DFT results

At the DFT-r2SCAN level, K4ZnP2 (potassium zinc phosphide) (space group R-3m, no. 166) shows a density ρ of 1.97 g/cm³, a signed distance to the hull of all other phases (positive above) of -75 meV/atom and a cohesive energy Ec of 2.19 eV/atom.
According to DFT-r2SCAN, LuMg2TaN4 (space group P4122) has a V/N of 11.2 Å3/atom.
According to DFT-r2SCAN, HfCrB4 (space group Cmmm) has a magnetic moment of 0.00 μB per atom.
According to r2SCAN+U, Mn3CrO4 (space group P-42m) has a largest local moment of 4.05 Bohr magnetons, a magnetic polarization J of 0.12 T and a lowest energy among non-FM spin configurations, referenced to FM of -155.4 meV per magnetic atom.
According to DFT-HSE06, CsTl2NbS4 (space group I-42m) has a computed direct band gap of 3.17 eV and a computed Eg (with SOC) of 3.05 eV.
According to DFT-r2SCAN, HfNbCo2 intermetallic (space group Fm-3m, no. 225) has a V/N of 15.2 Å3/atom.
According to DFT-r2SCAN, Tl4SnS4 (thallium tin sulfide) (space group P-42_1c, no. 114) has a r2SCAN high-frequency relative permittivity of 7.10.
According to r2SCAN+U, LiMoO2 (lithium molybdenum oxide) (space group P-1, no. 2) has a V/N of 9.2 Å3/atom.